Computed values

Q: What does r2SCANh give for Li5CuO3 (Immm)?
A: The theoretical minimum direct energy gap is 3.87 eV, the mass density is 2.89 g/cc and the E_compound − E_competing phases is 84 meV/atom.

Task: estimate the DFT-HSE06 result for Sn2OF5 (C2/m).
Answer: theoretical minimum direct energy gap 3.89 eV

Q: What does DFT-HSE06 give for CdAl2GeAs4 (I-42m)?
A: The theoretical minimum direct energy gap is 1.77 eV.

Task: estimate the DFT-HSE06 result for RbTbZnTe3 (Cmcm) (remark: 4f levels left out).
Answer: theoretical minimum direct energy gap 2.08 eV

Q: What does r2SCANh give for CeCrOsO6 (P312)?
A: The theoretical minimum direct energy gap is 1.91 eV and the mass density is 7.26 g/cc.

Task: estimate the DFT-HSE06 result for Au4P2S6 (C2/m).
Answer: theoretical minimum direct energy gap 0.94 eV

Task: estimate the r2SCANh result for Li3B13N14 (P1).
Answer: theoretical minimum direct energy gap 4.21 eV, mass density 2.11 g/cc and E_compound − E_competing phases 34 meV/atom

Task: estimate the r2SCAN+U result for LiPdMoF6 (P42nm).
Answer: theoretical minimum direct energy gap 1.60 eV

Q: What does DFT-HSE06 give for PbMgBr4 (C2/m)?
A: The theoretical minimum direct energy gap is 4.17 eV.

Task: estimate the DFT-HSE06 result for SrCaNCl (R-3m).
Answer: theoretical minimum direct energy gap 3.13 eV

Task: estimate the r2SCANh result for Rb2MoO4 (R3m).
Answer: theoretical minimum direct energy gap 5.62 eV and mass density 3.24 g/cc
In experiments on Rb2MoO4 (C2/m), the density is 3.85 g/cm³.

Task: estimate the HSEsol result for ZnPN (Cc).
Answer: theoretical minimum direct energy gap 3.39 eV, mass density 4.77 g/cc and E_compound − E_competing phases 141 meV/atom